Computed values

- parallel bilayer of boron phosphide sliding from Ab Bc to Ab Ca stacking, site letters run upward through the stack, cations lowercase and anions uppercase: r2SCAN+rVV10 (remark: not checked against measurements) energy per unit length of a shear soliton (FK model) 0.697 eV/nm, FK-model line energy of a tensile stacking boundary 1.144 eV/nm, tensile DW width (FK model) 9.41 nm
- amorphous oxide with a metal composition of In:Ga:Zn = 3:2:1, O atom (bonded to 2 In and 1 Ga at 1.84 to 2.15 Å), pristine, quenched model 4: LAK on r2SCAN geometries (remark: such values missed their lab check; a learned potential made the glass) ¹⁷O quadrupolar coupling constant C_Q 4.80 MHz
- bare amorphous Al2O3, O atom (bonded to H and C, and to Al of the surface) of intact adsorbed acetylacetone (enol), coverage 0.90 per nm²: r2SCAN+rVV10 (remark: one small patch, and a learned potential made the glass; at best metastable, as a reacted form is lower) r(O-H) 0.97 angstrom, r(O-C) 1.50 angstrom, r(O_ads–Al_surf) 2.01 angstrom, perpendicular height above the outermost heavy atom of the adsorbate-free substrate 1.0 angstrom
- unsaturated Ga bond with As_2O back-bonds near the interface of Al₂O₃ on cation-terminated In₀.₅Ga₀.₅As(001), 0.5 Å into the In0.5Ga0.5As from interface 2, the lower cation-terminated (001) face of In0.5Ga0.5As against Al2O3, total charge 0, reaction: among the atoms of Ga-H + H′2, a step that breaks In-H and H-H and forms Ga-H, In-O and H-H: r²SCAN (remark: one path at one site in one model; the reactants have a lower arrangement; not checked against measurements) initial state (IS) energy with the noninteracting neutral passivated defect and H₂ gas molecule as the reference 0.67 eV
- one Br atom on free-standing monolayer 1H-WS2 with two S vacancies, one in each face and as close as they can be, at the transition state for passing through: r2SCAN+rVV10 (remark: bonds of the sheet break open; new bonds form within the sheet; an electronic state is unsure) calculated band gap at Γ for a periodic sheet of 79 atoms 0.56 eV
- MgZnO₂ [Pmc2₁], cadmium dopant on a magnesium site, atomically ordered alloy, each species in equilibrium with its pure elemental phase: HSE (remark: not checked against measurements) defect formation enthalpy with the Fermi energy at midgap 3.64 eV, most stable charge state with the Fermi level at midgap 0.00 e, formation energy at the VBM for charge state 0 3.64 eV
- H₃PO₄-induced splitting of Zr(OH)₃-OZr(OH)₃ (ZrO₂ model cluster) at its Zr–O bond under aqueous conditions, 1 additional explicit water molecule(s), 1 M etchant, pathway starting with coordination of the new group to the metal: PBE0-D3(BJ)/SMD//B3LYP-D4 (remark: this method missed its lab check; the metal has fewer neighbors than in many solids, so may react far more easily than its film; the metal may hold too few waters; ωB97M-V's barriers on metals are below measured ones; forms with a further bridge, which can be much lower, were left out) largest free energy barrier at 25 °C measured from the reactants or any preceding on- or off-pathway minimum 49.6 kJ mol⁻¹, log₁₀(k_TST/s⁻¹) per bond (25 °C, [etchant] = 1 M) 4.1
- O at the coincidence interface between Mo(110) and bilayer graphene, lowest-energy site, 1 solute per 1.12 nm², 16:22 surface-cell match, 6.2° rotation, graphene strained -0.1% and -2.6%: r2SCAN+rVV10 (remark: an idealized interface, with no sites tried inside the graphene) distance from the O solute to the nearest Mo atom 1.97 angstrom, distance from the O solute to the nearest C atom 2.32 angstrom, QTAIM charge of the O solute -1.14 e, oxygen solute atomic volume from Voronoi analysis 11.2 Å³
- aqueous oxidation of the Si-H bond of Si-H on the dimer of a nine-atom cage cut from Si(100) and capped with H (a cluster model of silicon) by ClO⁻, 3 more waters included explicitly, 1 mol dm⁻³ etchant, oxidation proceeds stepwise: r2SCAN-D4/SMD//B3LYP-D4 (remark: this method missed its lab check; only the oxidant's O transfer was searched, and its Cl transfer may be much faster) Gibbs free energy barrier at 25 °C (largest rise from the reactants or any preceding minimum) 45.6 kJ mol⁻¹, log₁₀(k_TST/s⁻¹) per bond (25 °C, [etchant] = 1 M) 4.8
- palladium silicide [P6̄2m], dissolved Cu, rich limits from the elemental reference phases or the onset of spontaneous vacancy formation, neglecting secondary compound phases: optB86b-vdW on r2SCAN geometries (remark: not checked against measurements; this route is in doubt) activation energy for interstitial diffusion at equilibrium under Pd-rich conditions, referenced to the most stable site 2.61 eV, activation energy for interstitial diffusion at equilibrium under Si-rich conditions, referenced to the most stable site 2.40 eV
- AlN(101̄0) passivated with one NH₂ group on every outermost Al and one H atom on every outermost N, band of the antisymmetric Hf-N stretch of NH2 bonded to Hf (2 modes per cell) at the reacting site before the step N-H* + N-Hf(NH2)3* → (N)2Hf(NH2)2* + NH3 (earlier: HfCl4 binds at N-H and loses Cl as HCl, then NH3 replaces the grafted group's Cl with NH2, releasing HCl (three times)), slab model with a cell area of 0.9 nm²: r2SCAN+rVV10 average length of the stretching bonds 2.082 angstrom, interatomic force constant along the bond axis, from the Cartesian Hessian 14.6 eV/Å²
- amorphous In-Ga-Zn oxide (In:Ga:Zn = 10:1:1), O atom (bonded to 4 In at 2.08 to 2.36 Å), defect-free, quenched sample 5: r2SCAN with semicore states (remark: such values missed their lab check; a learned potential made the glass) ¹⁷O quadrupolar coupling constant C_Q 3.41 MHz
- reaction Ni(dmap)2* → Ni(CH3N(CH3)CH2C(CH3)O)(dmap)* + H* on Ni/Si-terminated NiSi(111) precovered with 3.9 I per nm², 1.54 nm² cell, dmap: 1-dimethylamino-2-propoxide: optB88-vdW//rev-vdW-DF2 (remark: the same calculation in rev-vdW-DF2 missed its lab check on clean surfaces' barriers; the saddle has no imaginary mode on a rigid slab; any barrier to entering the layer is left out) TS energy vs. gas-phase reactant -1.81 eV
- otherwise clean Si(001)-(2×1) with a Ge top layer, reaction GeCl3* → GeCl2* + Cl* (decomposition of an adsorbed fragment; the group's Cl moves to a surface Ge atom that is two bonds from its site, and its Ge atom bonds to a surface Ge atom that is two bonds from its site) at the two atoms of one dimer (Ge-GeCl3 and Ge-Cl), 2.36 nm² simulation cell: rev-vdW-DF2//r2SCAN+rVV10 (remark: not checked against measurements; a state with two lone dangling bonds may have a lower, spin-polarized form) reaction energy ΔE 0.06 eV
- wurtzite AlN with Zn on 16.7% of the cation sites and Zr on 16.7% of the cation sites, (0001) film at +1% biaxial strain, one quasi-random Al32Zn8Zr8N48 cell, uniform polarization reversal through the layered hexagonal structure: r2SCAN+rVV10 (remark: not checked against measurements) energy barrier for polarization reversal 254.5 meV per formula unit, E_reversed − E_initial (dopants fixed in place) -7.8 meV per formula unit, ferroelectric polarization P_s along c, half of the total reversal 2P_s 113.3 μC/cm²
- amorphous In-Zn oxide (In:Zn = 1:5), O atom (bonded to 2 In and 2 Zn; 3.03 Å from the defect) at an O vacancy (charge +2; the missing O was bonded to 4 Zn; nearest metals Zn at 2.2 Å, Zn at 2.2 Å, Zn at 2.3 Å, Zn at 2.6 Å and In at 2.9 Å): r²SCAN (remark: not checked against measurements; a learned potential made the glass; without the cell's charged background, about 0.2 eV higher per unit of positive charge; with the core hole its sign may differ) O 1s XPS binding energy shift (initial-state approximation) referenced to the mean of all O sites in the defect-free film 0.01 eV, ΔE_B(O 1s, initial state) with respect to the same site in the defect-free cell 0.06 eV
- amorphous oxide with a metal composition of In:Ga:Zn = 1:1:2, H atom (of a hydroxyl; nearest O at 1.016 and 1.56 Å; its O has Zn at 2.08 Å (which has 5 O), In at 2.10 Å (5 O), Zn at 2.22 Å (4 O)) at interstitial H (charge -1; as a hydroxyl; nearest metals Zn at 2.2 Å, In at 2.4 Å, Zn at 2.4 Å, Zn at 2.7 Å and Zn at 3.0 Å): LAK on r2SCAN geometries (remark: such values missed their lab check, which had only other elements; a learned potential made the glass; it may ionize in a larger cell; metals trap two of the electrons, and in HSE06 such forms are almost never as stable as charge +1) quadrupolar coupling C_Q(²H) 0.156 MHz, EFG tensor asymmetry 0.20
- the transition state in the aqueous oxidation of the Ge-Si bond of GeH3-SiH3 (a cluster model of SiGe) by H2O2 with HCl, 3 further explicit waters, etchant at 1 mol/L, its parts already together, one-step oxidation; at this point: Ge-O forms, Si-O forms, Ge-Si breaks, O-O breaks and 2 H transfers: ωB97M-V/SMD//B3LYP-D4 Wiberg bond index of the Ge–Si bond to the leaving group 0.83, intrinsic atomic orbital (IAO) charge on the Ge center 0.17 e, leaving-silicon IAO charge 0.61 e, Wiberg bond index of the forming Ge–O bond 0.11
- a-InGaO (In:Ga = 2:1), In atom (bonded to 6 O; 3.83 Å from the defect) at an O vacancy with one H 2.8 Å away (charge -1; as H on metal; the missing O was bonded to 2 In and 2 Ga; the metals nearest to the vacant site are In at 1.8 Å, Ga at 1.9 Å, In at 2.2 Å, Ga at 2.5 Å and Ga at 3.6 Å): r²SCAN (remark: not checked against measurements; a learned potential made the glass; metals trap two of the electrons, and in HSE06 such forms are almost never as stable as charge +1; includes a lasting rearrangement of the glass; without the cell's charged background, about 0.2 eV higher per unit of positive charge; with the core hole its sign may differ) In 1s XPS binding energy shift (initial-state approximation) referenced to the mean of all In sites in the defect-free film -0.25 eV, ΔE_B(In 1s, initial state) with respect to the same site in the defect-free cell -0.04 eV
- GaP (F-43m) with a substitutional selenium concentration of 1.5×10²¹ cm⁻³ (6.25% of the phosphorus sublattice), periodically repeated neutral dopants, lattice constants fixed at the undoped r2SCAN values, no SOC: LAK on r2SCAN geometries (remark: not checked against measurements) undoped-host L-valley offset E_L − E_c 0.234 eV, doping-induced shift of the L valley relative to the conduction band edge 0.008 eV, conduction valley offset ΔE_Γ from the band edge (undoped host) 0.657 eV, change in Γ-valley energy upon doping, measured from the conduction band edge -0.071 eV
- β-Si₃N₄ (0001) facet functionalized with OH at 6.0/nm² and NH at 6.0/nm², C atom (in C2H5Zn; bonded to 3 H and C) of the adsorbed product of the step O-H* + ZnEt2 → O-ZnEt* + C2H6, coverage = 0.67/nm2: PBEsol ΔSCF on r2SCAN+rVV10 geometries (remark: its lab check passed, but had no case like this; the surface is metastable, as it has a lower form; the product may have lower forms) binding energy E_b of the carbon 1s level with respect to the vacuum level of the surface without adsorbates (calibrated to one measured line) 290.05 eV
- amorphous Ga-Zn oxide (Ga:Zn = 5:1), 14 non-hydroxyl O atoms (those within 4 Å of the defect) at interstitial H (charge -1; as a hydroxyl; nearest metals Ga at 2.3 Å, Ga at 2.4 Å, Ga at 2.6 Å, Ga at 2.7 Å and Zn at 3.1 Å): r²SCAN (remark: not checked against measurements; a learned potential made the glass; metals trap two of the electrons; without the cell's charged background, about 0.2 eV higher per unit of positive charge) mean initial-state O 1s core-level shift (CLS) in binding energy vs. the same atoms without the defect -0.03 eV
- amorphous oxide with a metal composition of In:Ga:Zn = 1:2:1, Ga atom (bonded to 5 O; 3.27 Å from the defect) at an O vacancy holding one H (charge -1; as H on metal; the missing O was bonded to 2 In, 1 Ga and 1 Zn; nearest metals Zn at 1.9 Å, In at 2.3 Å, In at 2.3 Å, Ga at 2.5 Å and In at 3.4 Å): r²SCAN (remark: not checked against measurements; a learned potential made the glass; it may ionize in a larger cell; metals trap two of the electrons, and in HSE06 such forms are almost never as stable as charge +1; without the cell's charged background, about 0.2 eV higher per unit of positive charge; with the core hole its sign may differ) Ga 1s XPS binding energy shift (initial-state approximation) referenced to the mean of all Ga sites in the defect-free film -0.23 eV, ΔE_B(Ga 1s, initial state) with respect to the same site in the defect-free cell -0.09 eV
- amorphous oxide with a metal composition of In:Ga:Zn = 1:3:6, Ga atom (bonded to 4 O; 2.55 Å from the defect) at an O vacancy (charge +2; the missing O was bonded to 1 Ga and 2 Zn; nearest metals Zn at 2.3 Å, Zn at 2.4 Å, Ga at 2.5 Å, Zn at 2.9 Å and Ga at 3.0 Å): HSE06 on r2SCAN geometries (remark: such values missed their lab check; a learned potential made the glass) nuclear quadrupole coupling constant C_Q of ⁷¹Ga 26.4 MHz
- single adsorbed Al atom on Al(111) surface-alloyed with Co to 25% of the top layer: RPBE (remark: not checked against measurements; the adatom is partly embedded, or the surface buckles under it; the clean slab's structure differs between functionals; the added element's arrangement is assumed) E_a for exchange with a surface atom 1.133 eV
- Mn in place of one Ru atom in the top plane of the stepped Ru(10-15) surface: rev-vdW-DF2 z(Mn) − z(top atoms of clean surface) 0.05 angstrom, off-site relaxation distance of manganese 0.07 angstrom, distance from the manganese atom to its nearest ruthenium neighbor 2.57 angstrom, Bader charge of the manganese atom 0.49 e, magnetic moment change of the slab 3.0 μ_B, maximum relaxation distance of any host atom 0.05 angstrom
- amorphous oxide with a metal composition of In:Ga:Zn = 5:1:6, Zn atom (bonded to 4 O; 3.55 Å from the defect) at interstitial H (charge -1; as H on metal; nearest metals Zn at 1.7 Å, In at 1.9 Å, Zn at 2.2 Å, Zn at 3.3 Å and In at 3.5 Å): r²SCAN (remark: not checked against measurements; a learned potential made the glass; usually not the lowest form at this charge; without the cell's charged background, about 0.2 eV higher per unit of positive charge; with the core hole its sign may differ) Zn 1s XPS binding energy shift (initial-state approximation) referenced to the mean of all Zn sites in the defect-free film -0.24 eV, ΔE_B(Zn 1s, initial state) with respect to the same site in the defect-free cell -0.20 eV
- carbon [Fd3̄m], complex of a carbon vacancy and a nitrogen substitutional, charge 0, spin 1/2, about Cs symmetry, nucleus: C with 4 C at 1.54 to 1.56 Å, 2.43 Å from the atom with the most spin, mean of 2 alike: r2SCAN on HSE06 geometries (remark: may be spin-contaminated; in a test radical the isotropic part was over 25% off the all-electron value) isotropic HFCC for ¹³C 35.4 MHz, b(¹³C) (where A∥ = a + 2b) 4.98 MHz
- Sc/Cl co-doped ZrO₂ (antipolar o-phase, Pbca, 3.12% Sc on cation sites, 1.56% Cl on anion sites), unstressed, disorder represented by a single Zr₃₁ScO₆₃Cl quasirandom cell: HSE06 on r2SCAN+rVV10 geometries (remark: not checked against measurements) energy difference from the polar Pca2_1 phase, E − E(Pca2_1) -8.5 meV per formula unit
- α-cristobalite SiO₂(101) surface with 4.9 single silanol groups per nm², band of the antisymmetric C-H stretch of CH3 bonded to N (the higher in wavenumber of 2 such; 4 modes per cell) at the reacting site after the step O-SiMe3* + SiH(NMe2)3 → O-SiH(NMe2)2* + SiMe3(NMe2) (earlier: SiMe3(NMe2) binds at O-H and loses NMe2 as HNMe2), slab model with a cell area of 1.6 nm²: GGA-PBEsol (remark: the product may have lower forms) average length of the stretching bonds 1.103 angstrom
- tantalum nitride [P6̄2m], bismuth dopant on a nitrogen site: optB86b-vdW on r2SCAN geometries (remark: not checked against measurements; may not be converged with the cell's size) solution energy of Bi relative to bulk Bi and N₂ 12.81 eV
- the reaction H2O* → OH* + H* on Mo(321) precovered with 2.4 (Cp) per nm², 1.67 nm² cell: harmonic transition-state theory on RPBE//rev-vdW-DF2 (remark: the layer rearranges into a lower form than its reference; the layer has a lower arrangement that the search missed) log10 of the reverse rate coefficient in s⁻¹ per surface site at 300 °C, for unit coverages of the reacting species -4.3